DFT results

Calculations on MoO2Br2 adsorbed on Si(100)-(2×1), with one H on each dimer atom (1.18 nm² cell) with transition-state theory on r2SCAN+rVV10 (remark: not checked against measurements) yield a log10(k_des/s⁻¹) for molecular desorption at 150 °C of 12.7.
With transition-state theory on r2SCAN+rVV10, we obtain for (cyclopentadienyl)tris(dimethylamido)hafnium adsorbed on a full inhibitor layer of 1,3-dimethylimidazol-2-ylidene (bound by IMe → C5H7N2* + ½ H2; 3.8 per nm²) on bare Ru(0001) (1.57 nm² cell) (remark: not checked against measurements; with estimated vibrations) a log10(k_des/s⁻¹) for molecular desorption at 150 °C of 12.1.
With transition-state theory on optB88-vdW//r2SCAN+rVV10, we obtain for bis(ethylcyclopentadienyl)ruthenium adsorbed on a full inhibitor layer of butylphosphonic acid (bound by BuPO3H2 → PC4H10O3* + ½ H2; 5.4 per nm²), less one molecule per cell, on clean copper (111) surface (surface cell area 1.48 nm²) (remark: not checked against measurements; the reference layer relaxed to a lower form; with estimated vibrations) a log10(k_des/s⁻¹) for molecular desorption at 150 °C of 11.3 and a log10(k_des/s⁻¹) for molecular desorption at 250 °C of 12.7.
With transition-state theory on rev-vdW-DF2//r2SCAN+rVV10, we obtain for bis(ethylcyclopentadienyl)ruthenium adsorbed on a full inhibitor layer of CF3COOH (bound by CF3COOH + NH2* → C2O2F3* + NH3; 3.4 per nm²) on amorphous Si3N4 with 4.3 NH2 and 4.3 NH per nm² (1.16 nm² cell) (remark: not checked against measurements; one patch of a glass that a learned potential made; the slab has a lower form; with estimated vibrations) a log10(k_des/s⁻¹) for molecular desorption at 150 °C of 12.7.
Calculations on tetrakis(dimethylamido)hafnium adsorbed on a full inhibitor layer of bis(dimethylamino)dimethylsilane (bound by SiMe2(NMe2)2 + H* → SiC4H12N* + C2H7N; 1.8 per nm²) on amorphous Al2O3 with 7.2 OH per 100 Å² of surface (surface cell area 1.11 nm²) with transition-state theory on optB88-vdW//r2SCAN+rVV10 (remark: not checked against measurements; one patch of a glass that a learned potential made; the slab has a lower form; with estimated vibrations) yield a log10(k_des/s⁻¹) for molecular desorption at 150 °C of 10.2, a log10(k_des/s⁻¹) for molecular desorption at 250 °C of 11.9 and a log10(k_des/s⁻¹) for molecular desorption at 350 °C of 13.1.
Calculations on MoCl5 adsorbed on a full inhibitor layer of trimethoxy(propyl)silane (bound by Si(nPr)(OMe)3 + H* → SiC5H13O2* + CH4O; 2.8 per nm²) on amorphous SiO2 with 4.1 OH per 100 Å² of surface (surface cell area 1.45 nm²) with transition-state theory on r2SCAN+rVV10 (remark: not checked against measurements; one patch of a glass that a learned potential made; the slab has a lower form; with estimated vibrations) yield a log10(k_des/s⁻¹) for molecular desorption at 250 °C of 12.7.
With transition-state theory on HSE06-D3(BJ)//r2SCAN+rVV10, we obtain for H2 adsorbed on hydroxylated monoclinic ZrO2(-111), with 4.5 bridging OH per nm², carrying the product of MoCl5 → MoCl4* + Cl* (1.33 nm² cell) (remark: not checked against measurements; the precursor's own reaction is doubtful; the reference surface relaxed to a lower form) a log10(k_des/s⁻¹) for molecular desorption at 150 °C of 12.7, a log10(k_des/s⁻¹) for molecular desorption at 250 °C of 12.8, a log10(k_des/s⁻¹) for molecular desorption at 350 °C of 12.9 and a log10(k_des/s⁻¹) for molecular desorption at 450 °C of 13.0.
With transition-state theory on optB88-vdW//r2SCAN+rVV10, we obtain for H2O adsorbed on a full inhibitor layer of 3-hexyne (bound by hexyne → C6H9* + ½ H2; 3.3 per nm²) on clean molybdenum (110) surface (surface cell area 1.54 nm²) (remark: r2SCAN+rVV10 missed its lab check on layers' densities and losses) a log10(k_des/s⁻¹) for molecular desorption at 150 °C of 12.7.
Calculations on tetrakis(dimethylamido)zirconium adsorbed on a full inhibitor layer of bis(dimethylamino)dimethylsilane (bound by SiMe2(NMe2)2 → SiC4H12N* + C2H6N*; 1.3 per nm²) on clean tungsten (110) surface (surface cell area 1.48 nm²) with transition-state theory on rev-vdW-DF2//r2SCAN+rVV10 (remark: not checked against measurements; with estimated vibrations) yield a log10(k_des/s⁻¹) for molecular desorption at 150 °C of 12.4.
Calculations on tricarbonyl(trimethylenemethane)ruthenium adsorbed on a full inhibitor layer of 1-hexyne (bound by BuCCH → C6H9* + ½ H2; 5.6 per nm²), less one molecule per cell, on bare TiN(100) (1.78 nm² cell) with transition-state theory on optB88-vdW//r2SCAN+rVV10 (remark: not checked against measurements; with estimated vibrations) yield a log10(k_des/s⁻¹) for molecular desorption at 150 °C of 10.2, a log10(k_des/s⁻¹) for molecular desorption at 250 °C of 11.6 and a log10(k_des/s⁻¹) for molecular desorption at 350 °C of 12.5.
Calculations on (cyclopentadienyl)tris(dimethylamido)hafnium adsorbed on a full inhibitor layer of pivalic acid (bound by tBuCOOH + OH* → C5H9O2* + H2O; 3.3 per nm²) on amorphous HfO2 with 6.7 OH per 100 Å² of surface (surface cell area 1.19 nm²) with transition-state theory on ωB97M-V//r2SCAN+rVV10 (remark: not checked against measurements; one patch of a glass that a learned potential made; with estimated vibrations) yield a log10(k_des/s⁻¹) for molecular desorption at 150 °C of 11.3 and a log10(k_des/s⁻¹) for molecular desorption at 250 °C of 12.8.
With transition-state theory on rev-vdW-DF2//r2SCAN+rVV10, we obtain for SnCl4 adsorbed on dimerized Ge(100)-(2×1) surface saturated with one H atom per dimer atom (surface cell area 1.28 nm²) (remark: not checked against measurements) a log10(k_des/s⁻¹) for molecular desorption at 150 °C of 12.9.
Calculations on tricarbonyl(trimethylenemethane)ruthenium adsorbed on a full inhibitor layer of 3-hexyne (bound by hexyne → C6H9* + ½ H2; 3.4 per nm²) on clean cobalt (0001) surface (surface cell area 1.47 nm²) with transition-state theory on r2SCAN+rVV10 (remark: not checked against measurements; with estimated vibrations) yield a log10(k_des/s⁻¹) for molecular desorption at 150 °C of 12.8.
Calculations on tricarbonyl(trimethylenemethane)ruthenium adsorbed on a full inhibitor layer of trimethoxy(propyl)silane (bound by Si(nPr)(OMe)3 → SiC5H13O2* + CH3O*; 1.3 per nm²) on clean C54-TiSi2(001) surface (surface cell area 1.57 nm²) with transition-state theory on rev-vdW-DF2//r2SCAN+rVV10 (remark: not checked against measurements; the slab has a lower form; with estimated vibrations) yield a log10(k_des/s⁻¹) for molecular desorption at 150 °C of 12.6.